[r2SCAN meta-GGA] Pr2Co2Al (C2/c): mean spins with what they induce (Co) = 0.73 μB